{"formula": "Ir₂NiSc₃Sn₃", "sg": "P6̄2m, no. 189", "xc": "r2SCAN", "ρλ along the worst axis [×10⁻¹⁶ Ω m²]": 57.0}
{"formula": "TlCdMoF6", "sg": "P-31c", "xc": "r²SCAN+U", "me* (DOS) [m₀]": 0.48, "conduction-band effective DOS at 300 K [cm⁻³]": 8.2e+18, "splitting between the lowest CB and the next like-spin CB [eV]": 0.51, "energy separation to the opposite-spin conduction band minimum [eV]": 0.05, "hole effective mass mp* [m₀]": 3.9, "m*_DOS,h [m₀]": 3.2}
{"formula": "Au₆MgPd₅", "sg": "Cmmm, no. 65", "xc": "r2SCAN", "bare plasma frequency ωpl [eV]": 5.56, "r.m.s. Fermi speed [×10⁵ m/s]": 7.11, "λ × ρ0 [×10⁻¹⁶ Ω m²]": 12.5, "minimum plasma energy ħω_p [eV]": 4.81, "largest principal plasma frequency [eV]": 5.92, "ρλ product along the best axis [×10⁻¹⁶ Ω m²]": 10.9}
{"formula": "NbPdP", "sg": "Pnma", "xc": "r2SCAN", "absorption cross section per unit volume of a small sphere in water from 400 to 700 nm [μm²/μm³]": 13, "absorption cross section per unit volume of a small sphere in water from 700 to 1350 nm [μm²/μm³]": 5.2}
{"formula": "NaBS2O8", "sg": "P2/c", "xc": "r2SCAN", "m*h (8° off [101̄]) [m₀]": 4.1, "m* of holes at 21° from the normal to (100) [m₀]": 5.5, "b-axis hole effective mass [m₀]": 8.5}
{"formula": "AtFSr", "sg": "P4/nmm, no. 129", "xc": "r²SCAN+rVV10", "Sr–F nearest-neighbor distance [Å]": 2.50, "Sr–At nearest-neighbor distance [Å]": 3.49}
{"formula": "BrCl₅HfRb₂", "sg": "I4mm, no. 107", "xc": "r²SCAN+rVV10", "ΔEf [eV/atom]": -2.28}
{"formula": "Ca₃Zn₁₁", "sg": "Immm, no. 71", "xc": "r2SCAN", "⟨V_Bader⟩(Ca) [Å^3]": 13.9, "⟨V_Bader⟩(Zn) [Å^3]": 19.2}